monoclinic copper gallium sulfide Cu₂GaS₃ in Cc, monoclinic, (301̄) slab | r²SCAN (remark: on the second side of (30−1), nearest to Ga and S) | DFT-r2SCAN reaction barrier for H₂O dissociation from the adsorbed molecular precursor 0.74 eV | ETS for H₂O dissociation in r2SCAN -0.24 eV | r2SCAN energy of H₂O fragments coadsorbed on neighboring sites -0.30 eV
trigonal gold titanium nitride Au₃Ti₆N₄ in P3m1, trigonal, (0001) slab | r²SCAN (remark: on the second side of (0001), next to Au) | DFT-r2SCAN reaction barrier for H₂O dissociation from the adsorbed molecular precursor 1.74 eV | r2SCAN E_act for surface dissociation of H₂O (gas-phase initial state) 1.50 eV | ETS for H₂O dissociation in r2SCAN 1.50 eV
tetragonal platinum silicide Pt₃Si in P4/nmm, tetragonal, (001) slab | r²SCAN (remark: on the second side of (001), O next to Si, H to Pt and Si) | DFT-r2SCAN reaction barrier for H₂O dissociation from the adsorbed molecular precursor 0.21 eV | ETS for H₂O dissociation in r2SCAN -0.21 eV
tetragonal intermetallic CsHg₄ in I4/mmm, tetragonal, (103) slab | r²SCAN (remark: on (103), next to Cs and Hg) | DFT-r2SCAN reaction barrier for H₂O dissociation from the adsorbed molecular precursor 1.35 eV | r2SCAN E_act for surface dissociation of H₂O (gas-phase initial state) 0.92 eV | ETS for H₂O dissociation in r2SCAN 0.92 eV
monoclinic Rh₂Ir₂Si₃As in Pc, monoclinic, (100) slab | r²SCAN (remark: on the Si side of (100), O next to Si, H to Ir) | DFT-r2SCAN reaction barrier for H₂O dissociation from the adsorbed molecular precursor 0.20 eV | r2SCAN energy of H₂O fragments coadsorbed on neighboring sites -1.83 eV | ETS for H₂O dissociation in r2SCAN -0.5 eV
monoclinic PbLaBi₄OSe₈ in Cm, monoclinic, (001) slab | r²SCAN (remark: on the first side of (001), O next to La, H to La and O) | DFT-r2SCAN reaction barrier for H₂O dissociation from the adsorbed molecular precursor 0.35 eV | ETS for H₂O dissociation in r2SCAN -0.44 eV
orthorhombic LiMgMnIn₁₂Al₂As₁₆ in Fmm2, orthorhombic, (111) slab | r²SCAN (remark: on the MgIn2AlAs4 side of (111), O next to Al, H to As) | DFT-r2SCAN reaction barrier for H₂O dissociation from the adsorbed molecular precursor 0.60 eV | ETS for H₂O dissociation in r2SCAN -0.55 eV | r2SCAN energy of H₂O fragments coadsorbed on neighboring sites -1.28 eV
WIr in Pmma, (100) surface | r²SCAN (remark: on the first side of (100), O next to W, H to Ir and W) | DFT-r2SCAN reaction barrier for H₂O dissociation from the adsorbed molecular precursor 0.44 eV | r2SCAN energy of H₂O fragments coadsorbed on neighboring sites -1.40 eV | ETS for H₂O dissociation in r2SCAN -0.32 eV
tetragonal barium tin ruthenium oxide Ba₃Sn₂RuO₉ in P4/mmm, tetragonal, (001) slab | r²SCAN (remark: on the SnO2 side of (001), O next to Sn, H to O and Sn) | DFT-r2SCAN reaction barrier for H₂O dissociation from the adsorbed molecular precursor 0.06 eV | ETS for H₂O dissociation in r2SCAN -0.78 eV
trigonal intermetallic Sc₆Rh₈Pb₃ in P3m1, trigonal, (0001) slab | r²SCAN (remark: on the Sc side of (0001), O next to Sc, H to Rh and Sc) | DFT-r2SCAN reaction barrier for H₂O dissociation from the adsorbed molecular precursor 0.06 eV | r2SCAN energy of H₂O fragments coadsorbed on neighboring sites -2.51 eV | ETS for H₂O dissociation in r2SCAN -1.04 eV
orthorhombic lithium lanthanum osmium oxide Li₂LaOs₂O₇ in Cmc2₁, orthorhombic, (100) slab | r²SCAN (remark: on (100), O next to Li, H to O) | DFT-r2SCAN reaction barrier for H₂O dissociation from the adsorbed molecular precursor 0.41 eV | ETS for H₂O dissociation in r2SCAN -0.68 eV | r2SCAN energy of H₂O fragments coadsorbed on neighboring sites -0.67 eV
tetragonal Hf₅BN₄ in I4/m, tetragonal, (001) slab | r²SCAN (remark: on (001), O next to Hf, H to B and Hf) | DFT-r2SCAN reaction barrier for H₂O dissociation from the adsorbed molecular precursor 0.21 eV | r2SCAN energy of H₂O fragments coadsorbed on neighboring sites -1.85 eV | ETS for H₂O dissociation in r2SCAN -0.62 eV
cubic Re₂FeNi₁₂Ir₈B₆ in Fm3̄m, cubic, (111) slab | r²SCAN (remark: on the ReB3 side of (111), O next to Re, H to Ir and Re) | DFT-r2SCAN reaction barrier for H₂O dissociation from the adsorbed molecular precursor 0.60 eV | ETS for H₂O dissociation in r2SCAN -0.06 eV
hexagonal tungsten phosphide (WP) in P6̄m2, hexagonal, (101̄1) slab | r²SCAN (remark: on the W side of (10−11), next to W) | DFT-r2SCAN reaction barrier for H₂O dissociation from the adsorbed molecular precursor 0.70 eV | ETS for H₂O dissociation in r2SCAN -0.13 eV | r2SCAN energy of H₂O fragments coadsorbed on neighboring sites -2.24 eV